Calculated properties

1. ordered TiSi₀.₅Ge₁.₅ (C2): r2SCAN volume 15.4 Å³/atom